DFT results

amorphous InGaZnO4 (cooled at 270 K/ps), O atom (bonded to 1 In and 2 Ga; 3.38 Å from the defect) at interstitial H (charge -1; as a hydroxyl; nearest metals Ga at 2.3 Å, Ga at 2.8 Å, In at 3.3 Å, In at 3.3 Å and In at 3.6 Å) by r2SCAN meta-GGA (remark: not checked against measurements; a learned potential made the glass; metals trap two of the electrons, and in HSE06 such forms are almost never as stable as charge +1; without the cell's charged background, about 0.2 eV higher per unit of positive charge; with the core hole its sign may differ) => ΔEB(O 1s, initial state) with respect to the pristine-film O average 0.30 eV, O 1s BE shift (initial state only, same atom, defective minus pristine) -0.34 eV